Simulation summary

| formula | space group | case | functional | remark | result |
|---|---|---|---|---|---|
| amorphous indium gallium zinc oxide with an atomic ratio of In:Ga:Zn = 3:2:1 | - | In atom (bonded to 5 O; 3.90 Å from the defect) at an O vacancy holding two H (charge +2; as one H on metal and a hydroxyl; the missing O was bonded to 3 In and 1 Ga; nearest metals In at 2.1 Å, In at 2.2 Å, Ga at 2.4 Å, In at 2.4 Å and Ga at 3.7 Å) | LAK on r2SCAN geometries | such values missed their lab check, which had only other elements; a learned potential made the glass | ¹¹⁵In nuclear quadrupole coupling constant (C_Q) -85 MHz |
| Si-I | - | Ge-Au pair (Ge(Si)–Au(Si)), charge +1, spin 1, about Cs symmetry, nucleus: Si with 3 Si at 2.34 to 2.37 Å and 1 Au at 2.43 Å, 2.43 Å from the atom with the most spin, mean of 2 alike | hybrid DFT (HSE06) | the ground state is unsure | integrated spin magnetization in the atom's Voronoi volume 0.248 electrons; s-orbital spin population in the atom's PAW sphere 0.010 electrons; p-orbital spin population in the atom's PAW sphere 0.092 electrons; d-projected spin magnetization within the atom's PAW sphere 0.004 electrons |
| CH3CNH* → CH2CNH* + H* on Pt(111) | - | - | r2SCAN+rVV10//rev-vdW-DF2 | not checked against measurements | ΔE_rxn (species adsorbed separately) 0.36 eV |
| reaction Rh(MeCp)(chd)* → Rh(chd)* + (MeCp)* on Rh(211) precovered with 11.2 H per nm² | - | 1.78 nm² cell, chd: 1,3-cyclohexadiene | harmonic transition-state theory on optB88-vdW//rev-vdW-DF2 | the same calculation in rev-vdW-DF2 missed its lab check on clean surfaces' barriers; an adsorbate's ring lies on the surface, and has nearly left its metal; may be too fast, as any rise to the separated fragments isn't counted | decadic logarithm of the forward rate coefficient in s⁻¹ at 200 °C 11.5; decadic logarithm of the forward rate coefficient in s⁻¹ at 300 °C 11.8; decadic logarithm of the forward rate coefficient in s⁻¹ at 400 °C 12.0 |
| amorphous In-Zn mixed oxide with a molar In-to-Zn ratio of 5:1 | - | O atom (bonded to 3 In and 1 Zn; 3.41 Å from the defect) at interstitial H (charge -1; as a hydroxyl; nearest metals Zn at 2.5 Å, Zn at 2.6 Å, In at 2.7 Å, In at 2.7 Å and In at 2.8 Å) | DFT (r2SCAN) | such values missed their lab check; a learned potential made the glass; it may ionize in a larger cell; metals trap two of the electrons, and in HSE06 such forms are almost never as stable as charge +1 | ¹⁷O quadrupolar coupling constant C_Q -1.00 MHz; η_Q 0.67 |
| clean RuAl(110) slab | - | C atom (bonded to H, 2 C and Ru; C-C 1.50 to 1.51 Å, C-Ru 2.14 Å) of intact adsorbed RuCp2, 1.00 nm⁻² coverage | PBEsol ΔSCF on r2SCAN+rVV10 geometries | its lab check passed, but had no case like this; partly dissociated, with a bond stretched by over 18%; at best metastable, as a reacted form is lower | C 1s binding energy (referenced to the Fermi level, calibrated to one measured line) 284.06 eV |
| Cl on N's site beside a vacancy of N in free-standing monolayer h-BN | - | - | rev-vdW-DF2 | not checked against measurements | pairing energy (energy released on pairing) for neutral pair from neutral constituents 2.00 eV |
| gaseous SnF2I | - | name: difluoroiodotin | G0W0@ωB97X-D3(BJ)//ωB97X-D3(BJ) | not checked against measurements | ionization energy of occupied level 7, counted from the highest, degenerate levels grouped 14.5 eV; ionization energy of occupied level 8, counted from the highest, degenerate levels grouped 14.9 eV; ionization energy of occupied level 9, counted from the highest, degenerate levels grouped 15.1 eV; ionization energy of occupied level 10, counted from the highest, degenerate levels grouped 15.5 eV; ionization energy of occupied level 11, counted from the highest, degenerate levels grouped 17.2 eV; ionization energy of occupied level 12, counted from the highest, degenerate levels grouped 17.7 eV |
| amorphous In-Ga mixed oxide with a molar In-to-Ga ratio of 2:1 | - | O atom (bonded to 2 In and 1 Ga; 2.87 Å from the defect) (the lower in coupling of 2 such) at interstitial H (charge -1; as H on metal; nearest metals Ga at 1.6 Å, In at 2.1 Å, In at 2.6 Å, In at 3.2 Å and In at 3.5 Å) | DFT (r2SCAN) | such values missed their lab check; a learned potential made the glass; usually not the lowest form at this charge | ¹⁷O quadrupolar coupling constant C_Q 4.46 MHz; η_Q 0.62 |
| ScF3 (100) facet at its site of sixfold coordination | - | reaction Sc(NH3)* + NH3(g) → Sc(NH3)2* at a top Sc atom (originally bonded to 6 F), 1.62 nm^2 surface supercell | rev-vdW-DF2//r2SCAN+rVV10 | not checked against measurements; a state may be metastable | energy change on ligand uptake -0.38 eV |
| amorphous SiO2 with 4.1 OH per nm² | - | band of the umbrella of CH3 bonded to C (mixed with the wag of CH2 bonded to C and N; 2 modes per cell) at the reacting site after the step O-H* + SiMe3(NEt2) → O-SiMe2(NEt2)* + CH4, 1.5 nm² cell | r2SCAN+rVV10 | not checked against measurements; one small patch, and a learned potential made the glass; the product may have lower forms | per-cell infrared absorption intensity for light polarized normal to the surface 7.4 km/mol |
| HfB2 | P6/mmm | Cl migration by the interstitial mechanism, in the fastest direction, along [001] | r2SCAN+rVV10 + harmonic transition-state theory on rescaled r2SCAN geometries and vibrations | not checked against measurements; most of the impurity would be trapped at vacancies, so a measured diffusivity would be lower | log₁₀[D(100 °C)/(m² s⁻¹)] -20.6; log₁₀[D(400 °C)/(m² s⁻¹)] -14.1; log₁₀[D(800 °C)/(m² s⁻¹)] -11.2; diffusion activation energy Q (from the slope of the Arrhenius plot at 400 °C) 1.07 eV; base-10 logarithm of the Arrhenius prefactor for diffusion in m²/s at 400 °C -6.1 |
| reaction Al(N(CH3)3)* → Al* + N(CH3)3* on Al/Cu-terminated η2-CuAl(001) (axes b < c < a) | - | - | rev-vdW-DF2 | this method puts whole depositions too far uphill | ΔE_rxn (species adsorbed separately) -0.15 eV |
| ZnInGaO4 | R3m | W on In's site, ordered model, charge +2, 1 unpaired electron | DFT (r2SCAN) | - | W off-site displacement Δr 0.07 Å |
| zinc-blende GaP | F-43m | Cu on Ga's site, charge 0, spin 1, about C3v symmetry, nucleus: Cu with 4 P at 2.27 to 2.32 Å, part of the defect and with the most spin | PBEsol on HSE06 geometries | transition-metal guests' couplings missed their lab check; sensitive to the k-mesh; rough, as it's sensitive to the k-mesh; the orbital term is left out, and may be large | ⁶³Cu anisotropic hyperfine constant b (A∥ = a + 2b) -23.8 MHz |
| ordered Ga0.5Al0.5Sb | P-4m2, no. 115 | Pd-for-Al substitution (Pd(Al)), ordered alloy | hybrid DFT (HSE06) | a charge may not be stable; a further charge may be stable | lowest stable defect charge state -2 e |
| zircon-type HfSiO4 | - | Si-Al pair (Si(Hf)–Al(Si)), charge 0, spin 1/2, about C1 symmetry, nucleus: O with 1 Si at 1.63 Å and 2 Hf at 2.13 to 2.24 Å, 4.92 Å from the atom with the most spin | hybrid DFT (HSE06) | a lower, rearranged state exists | smallest-magnitude principal value of the ¹⁷O hyperfine tensor -0.45 MHz; ¹⁷O principal hyperfine coupling constant (middle by magnitude) -0.58 MHz; ¹⁷O principal hyperfine coupling constant (largest in magnitude) -9.37 MHz; A_iso^core(¹⁷O) 2.30 MHz |
| HfZrO4 | Pc | Sc on Hf's site next to Sc on Hf's site, polar orthorhombic phase, Hf and Zr in alternate (001) planes, charge -1, spin 1/2, about C1 symmetry, nucleus: O with 2 Zr at 2.04 to 2.14 Å and 1 Hf at 2.15 Å, 2.77 Å from the atom with the most spin | DD-PBE0 on HSE06 geometries | this charge is never the stable one | isotropic hyperfine parameter a for ¹⁷O -5.07 MHz; ¹⁷O anisotropic HFCC A_aniso (A∥ = A_iso + 2A_aniso) -4.60 MHz; electric quadrupole interaction constant eQV_zz/h of O-17 2.10 MHz; integrated spin magnetization in the atom's Voronoi volume 0.024 electrons |
| amorphous indium gallium zinc oxide with an atomic ratio of In:Ga:Zn = 2:1:1 | - | O atom (bonded to 3 In and 1 Zn at 2.11 to 2.20 Å), non-defective cell, melt-quench realization 8 | LAK on r2SCAN geometries | such values missed their lab check; a learned potential made the glass | ¹⁷O quadrupolar coupling constant C_Q -0.90 MHz |
| zirconium silicide (ZrSi2) | Cmcm, no. 63 | freestanding 4.71 nm (010) film, slab of 31 atomic planes cleaved to leave Si 2.14 Å above the underlying Zr plane on each face, conduction along [100] at 300 K | PBEsol on rescaled r2SCAN geometries | not checked against measurements | ballistic conductance per unit width at E − E_F = -0.2 eV 19.3 G₀/nm; ballistic conductance per unit width at E − E_F = -0.1 eV 19.1 G₀/nm; ballistic conductance per unit width at E − E_F = +0.1 eV 21.1 G₀/nm; ballistic conductance per unit width at E − E_F = +0.2 eV 24.1 G₀/nm |
| paired Re_Mo and O_Te substitutionals at adjacent sites in free-standing monolayer 2H-MoTe2 | - | - | hybrid DFT (HSE06) | a hybrid suits the metal reservoir poorly; not checked against measurements | formation energy when neutral (from hcp Re, O2 gas, bcc Mo and solid Te) 0.00 eV |
| monoclinic HfO2 | P2_1/c, no. 14 | vacancy-Sc pair (V(O)–Sc(Hf)), charge +2, spin 1/2, on the O site with 3 Hf at a mean 2.08 Å, about C1 symmetry, nucleus: O with 3 Hf at 2.04 to 2.19 Å, 2.56 Å from the atom with the most spin | DD-PBE0 on HSE06 geometries | - | isotropic hyperfine parameter a for ¹⁷O -18.9 MHz; ¹⁷O anisotropic HFCC A_aniso (A∥ = A_iso + 2A_aniso) -17.5 MHz; electric quadrupole interaction constant eQV_zz/h of O-17 -2.04 MHz; integrated spin magnetization in the atom's Voronoi volume 0.103 electrons |
| gas-phase reaction MoO2(acac)2 + cyclo[NHSiH2NHSiH2] → MoO2(cyclo[NSiH2NHSiH2])(acac) + Hacac | - | second reactant: a molecular model of a silazane ring of two Si; surface modeled: silicon nitride; Hacac: acetylacetone (enol), acac: acetylacetonate | ωB97X-D3(BJ) | a structure keeps a stray imaginary mode | ΔS_rxn at 298 K and 1 bar 25.0 J/(mol K); vibrational zero-point term in Δ_rH 1.9 kJ mol⁻¹ |
| reaction MoO2(acac)2* → MoO2(CH3C(O)CHC(CH2)O)(acac)* + H* on Mo(321) precovered with 7.8 O per nm² | - | 1.67 nm² cell, acac: acetylacetonate | rev-vdW-DF2 | this method missed its lab check on clean surfaces' barriers; the clean surface was searched harder than the layer; it binds differently on the clean surface | transition-state energy relative to that on the clean surface, both referenced to the gas phase 3.40 eV |